When GaYBa2S5 [P-1] is calculated with r2SCAN+rVV10 shifted to the HSE06 gap, the direct-transition absorption onset at α = 1 × 10⁴ cm⁻¹ is 3.76 eV, the calculated E_onset − Eg is 0.79 eV, the direct-transition absorption onset at α = 10 × 10⁴ cm⁻¹ is 4.34 eV, the absorption coefficient at 589 nm from direct transitions is 0.00 per μm and the ideal PCE at 0.5 μm absorber thickness (direct transitions only) is 0.6 %.

When AsPS4 [P-1] is calculated with r2SCAN+rVV10 shifted to the HSE06 gap, the direct-transition absorption onset at α = 1 × 10⁴ cm⁻¹ is 3.19 eV, the calculated E_onset − Eg is 0.08 eV, the direct-transition absorption onset at α = 10 × 10⁴ cm⁻¹ is 3.46 eV, the absorption coefficient at 589 nm from direct transitions is 0.00 per μm and the ideal PCE at 0.5 μm absorber thickness (direct transitions only) is 2.8 %.

When MgCa2PoO6 [P21/c] is calculated with r2SCAN shifted to the HSE06 gap, the direct-transition absorption onset at α = 1 × 10⁴ cm⁻¹ is 3.50 eV, the calculated E_onset − Eg is 0.21 eV, the direct-transition absorption onset at α = 10 × 10⁴ cm⁻¹ is 3.71 eV, the absorption coefficient at 589 nm from direct transitions is 0.00 per μm and the ideal PCE at 0.5 μm absorber thickness (direct transitions only) is 1.2 %.

When FeScF5 [P21/c] is calculated with r2SCAN+U shifted to the HSE06 gap, the direct-transition absorption onset at α = 1 × 10⁴ cm⁻¹ is 4.73 eV, the calculated E_onset − Eg is 0.39 eV, the direct-transition absorption onset at α = 10 × 10⁴ cm⁻¹ is 7.87 eV, the absorption coefficient at 589 nm from direct transitions is 0.00 per μm and the ideal PCE at 0.5 μm absorber thickness (direct transitions only) is 0.0 %.

We ran r2SCAN shifted to the HSE06 gap on Mo2Ca2SrBa3O12 [P-4m2] and found that its direct-transition absorption onset at α = 1 × 10⁴ cm⁻¹ is 3.85 eV, its calculated E_onset − Eg is 0.40 eV, its direct-transition absorption onset at α = 10 × 10⁴ cm⁻¹ is 4.03 eV, its absorption coefficient at 589 nm from direct transitions is 0.00 per μm and its ideal PCE at 0.5 μm absorber thickness (direct transitions only) is 0.4 %.

When ZrP2S6 [R3] is calculated with r2SCAN+rVV10 shifted to the HSE06 gap, the direct-transition absorption onset at α = 1 × 10⁴ cm⁻¹ is 2.78 eV, the calculated E_onset − Eg is 0.07 eV, the direct-transition absorption onset at α = 10 × 10⁴ cm⁻¹ is 3.07 eV, the absorption coefficient at 589 nm from direct transitions is 0.00 per μm and the ideal PCE at 0.5 μm absorber thickness (direct transitions only) is 7.1 %.

We ran r2SCAN+rVV10 shifted to the HSE06 gap on C12H28N4O2P2 [P-1] and found that its direct-transition absorption onset at α = 1 × 10⁴ cm⁻¹ is 4.14 eV, its calculated E_onset − Eg is 0.13 eV, its direct-transition absorption onset at α = 10 × 10⁴ cm⁻¹ is 5.17 eV, its absorption coefficient at 589 nm from direct transitions is 0.00 per μm and its ideal PCE at 0.5 μm absorber thickness (direct transitions only) is 0.0 %.

We ran r2SCAN+U shifted to the HSE06 gap on Ti3CrLa3O12 [P1] and found that its direct-transition absorption onset at α = 1 × 10⁴ cm⁻¹ is 3.65 eV, its calculated E_onset − Eg is 0.44 eV, its direct-transition absorption onset at α = 10 × 10⁴ cm⁻¹ is 3.78 eV, its absorption coefficient at 589 nm from direct transitions is 0.00 per μm and its ideal PCE at 0.5 μm absorber thickness (direct transitions only) is 0.8 %.

We ran r2SCAN shifted to the HSE06 gap + spin-orbit coupling on AcSAt [R-3m] and found that its direct-transition absorption onset at α = 1 × 10⁴ cm⁻¹ is 3.58 eV, its calculated E_onset − Eg is 0.42 eV, its direct-transition absorption onset at α = 10 × 10⁴ cm⁻¹ is 3.73 eV, its absorption coefficient at 589 nm from direct transitions is 0.00 per μm and its ideal PCE at 0.5 μm absorber thickness (direct transitions only) is 0.9 %.

When LaSrNaF6 [P3] is calculated with r2SCAN shifted to the HSE06 gap, the direct-transition absorption onset at α = 1 × 10⁴ cm⁻¹ is 9.48 eV, the calculated E_onset − Eg is 0.01 eV, the direct-transition absorption onset at α = 10 × 10⁴ cm⁻¹ is 9.63 eV, the absorption coefficient at 589 nm from direct transitions is 0.00 per μm and the ideal PCE at 0.5 μm absorber thickness (direct transitions only) is 0.0 %.

When MgVC2O6 [R-3] is calculated with r2SCAN+U shifted to the HSE06 gap, the direct-transition absorption onset at α = 1 × 10⁴ cm⁻¹ is 4.11 eV, the calculated E_onset − Eg is 0.09 eV, the direct-transition absorption onset at α = 10 × 10⁴ cm⁻¹ is 4.80 eV, the absorption coefficient at 589 nm from direct transitions is 0.00 per μm and the ideal PCE at 0.5 μm absorber thickness (direct transitions only) is 0.0 %.

When UBaCl6 [R-3] is calculated with r2SCAN+U shifted to the HSE06 gap, the direct-transition absorption onset at α = 1 × 10⁴ cm⁻¹ is 4.74 eV, the calculated E_onset − Eg is 1.45 eV, the direct-transition absorption onset at α = 10 × 10⁴ cm⁻¹ is 4.86 eV, the absorption coefficient at 589 nm from direct transitions is 0.00 per μm and the ideal PCE at 0.5 μm absorber thickness (direct transitions only) is 0.2 %.

When CrVO4-type InPO4 [Cmcm] is calculated with r2SCAN shifted to the HSE06 gap, the direct-transition absorption onset at α = 1 × 10⁴ cm⁻¹ is 6.07 eV, the calculated E_onset − Eg is 1.36 eV, the direct-transition absorption onset at α = 10 × 10⁴ cm⁻¹ is 6.53 eV, the absorption coefficient at 589 nm from direct transitions is 0.00 per μm and the ideal PCE at 0.5 μm absorber thickness (direct transitions only) is 0.0 %.

When K5AlW6O22 [C2] is calculated with r2SCAN shifted to the HSE06 gap, the direct-transition absorption onset at α = 1 × 10⁴ cm⁻¹ is 5.34 eV, the calculated E_onset − Eg is 0.17 eV, the direct-transition absorption onset at α = 10 × 10⁴ cm⁻¹ is 5.61 eV, the absorption coefficient at 589 nm from direct transitions is 0.00 per μm and the ideal PCE at 0.5 μm absorber thickness (direct transitions only) is 0.0 %.

We ran r2SCAN+U shifted to the HSE06 gap on AgTiS2O8 [C2/m] and found that its direct-transition absorption onset at α = 1 × 10⁴ cm⁻¹ is 3.32 eV, its calculated E_onset − Eg is 0.11 eV, its direct-transition absorption onset at α = 10 × 10⁴ cm⁻¹ is 5.65 eV, its absorption coefficient at 589 nm from direct transitions is 0.00 per μm and its ideal PCE at 0.5 μm absorber thickness (direct transitions only) is 0.6 %.

When cesium pentafluoroaluminate [Pmn21] is calculated with r2SCAN shifted to the HSE06 gap, the direct-transition absorption onset at α = 1 × 10⁴ cm⁻¹ is 8.59 eV, the calculated E_onset − Eg is 0.51 eV, the direct-transition absorption onset at α = 10 × 10⁴ cm⁻¹ is 9.99 eV, the absorption coefficient at 589 nm from direct transitions is 0.00 per μm and the ideal PCE at 0.5 μm absorber thickness (direct transitions only) is 0.0 %.

We ran r2SCAN shifted to the HSE06 gap + spin-orbit coupling on Li2CsSbI6 [R-3] and found that its direct-transition absorption onset at α = 1 × 10⁴ cm⁻¹ is 3.02 eV, its calculated E_onset − Eg is 0.08 eV, its direct-transition absorption onset at α = 10 × 10⁴ cm⁻¹ is 3.02 eV, its absorption coefficient at 589 nm from direct transitions is 0.00 per μm and its ideal PCE at 0.5 μm absorber thickness (direct transitions only) is 4.2 %.

When PtCaH2F8 [C2/m] is calculated with r2SCAN+rVV10 shifted to the HSE06 gap, the direct-transition absorption onset at α = 1 × 10⁴ cm⁻¹ is 5.32 eV, the calculated E_onset − Eg is 0.50 eV, the direct-transition absorption onset at α = 10 × 10⁴ cm⁻¹ is 7.38 eV, the absorption coefficient at 589 nm from direct transitions is 0.00 per μm and the ideal PCE at 0.5 μm absorber thickness (direct transitions only) is 0.0 %.

When SrCsAsCl6 [P312] is calculated with r2SCAN+rVV10 shifted to the HSE06 gap, the direct-transition absorption onset at α = 1 × 10⁴ cm⁻¹ is 4.61 eV, the calculated E_onset − Eg is 0.09 eV, the direct-transition absorption onset at α = 10 × 10⁴ cm⁻¹ is 4.64 eV, the absorption coefficient at 589 nm from direct transitions is 0.00 per μm and the ideal PCE at 0.5 μm absorber thickness (direct transitions only) is 0.0 %.

We ran r2SCAN shifted to the HSE06 gap + spin-orbit coupling on MgFr2F4 [I4/mmm] and found that its direct-transition absorption onset at α = 1 × 10⁴ cm⁻¹ is 7.31 eV, its calculated E_onset − Eg is 0.06 eV, its direct-transition absorption onset at α = 10 × 10⁴ cm⁻¹ is 8.20 eV, its absorption coefficient at 589 nm from direct transitions is 0.00 per μm and its ideal PCE at 0.5 μm absorber thickness (direct transitions only) is 0.0 %.

We ran r2SCAN+U shifted to the HSE06 gap on Au2NiF8 [P21/c] and found that its direct-transition absorption onset at α = 1 × 10⁴ cm⁻¹ is 4.11 eV, its calculated E_onset − Eg is 0.25 eV, its direct-transition absorption onset at α = 10 × 10⁴ cm⁻¹ is 4.99 eV, its absorption coefficient at 589 nm from direct transitions is 0.00 per μm and its ideal PCE at 0.5 μm absorber thickness (direct transitions only) is 0.0 %.

When ZnMnF4 [Cc] is calculated with r2SCAN+U shifted to the HSE06 gap, the direct-transition absorption onset at α = 1 × 10⁴ cm⁻¹ is 5.86 eV, the calculated E_onset − Eg is 1.24 eV, the direct-transition absorption onset at α = 10 × 10⁴ cm⁻¹ is 7.45 eV, the absorption coefficient at 589 nm from direct transitions is 0.00 per μm and the ideal PCE at 0.5 μm absorber thickness (direct transitions only) is 0.0 %.

We ran r2SCAN shifted to the HSE06 gap on BiLi5Si2O8 [C2] and found that its direct-transition absorption onset at α = 1 × 10⁴ cm⁻¹ is 3.97 eV, its calculated E_onset − Eg is 0.13 eV, its direct-transition absorption onset at α = 10 × 10⁴ cm⁻¹ is 4.12 eV, its absorption coefficient at 589 nm from direct transitions is 0.00 per μm and its ideal PCE at 0.5 μm absorber thickness (direct transitions only) is 0.0 %.

We ran r2SCAN+U shifted to the HSE06 gap on CoAs2O4 [P42/m] and found that its direct-transition absorption onset at α = 1 × 10⁴ cm⁻¹ is 4.09 eV, its calculated E_onset − Eg is 0.29 eV, its direct-transition absorption onset at α = 10 × 10⁴ cm⁻¹ is 4.65 eV, its absorption coefficient at 589 nm from direct transitions is 0.00 per μm and its ideal PCE at 0.5 μm absorber thickness (direct transitions only) is 0.0 %.